Simulation summary

Compound & Symmetry & Theory & Result \\
\hline
Fe4(PO4)3 & C2/c & r²SCAN+U & P–O nearest-neighbor distance 1.50 Å; Fe–O nearest-neighbor distance 1.95 Å \\
Co5Pt4 & I4/mmm & DFT-r2SCAN & distance between nearest cobalt atoms 2.47 Å; Co–Pt nearest-neighbor distance 2.52 Å \\